Task: estimate the r²SCAN result for a free-standing 1.17 nm thick (110) film of Nb [Im-3m] (5 atomic layers, with 6.4 O atoms/nm² adsorbed in an ordered layer on the top face).
Answer: relaxed interlayer distance between layers 1 and 2 from the top 2.349 angstrom, relaxed interlayer distance between layers 2 and 3 from the top 2.321 angstrom and relaxed interlayer distance between layers 3 and 4 from the top 2.358 angstrom